Formula & Case & Theory & Remark & ECoN(Sb) & Maximum atomic displacement of Sb relative to its ideal position [Å] & Average distance from Sc to its bonded neighbors [Å] & Shortest Sc bond length [Å] & ECoN(Sc) & Maximum atomic displacement of Sc relative to its ideal position [Å] \\
\hline
scandium- and antimony-doped TiO$_{2}$ anatase (1 Sc and 1 Sb in place of titanium in 16 formula units) & lowest-energy configuration found, zero stress, space group Pm & r2SCAN+rVV10 & not checked against measurements & 6 & 0.05 & 2.055 & 2.017 & 5.9 & 0.05 \\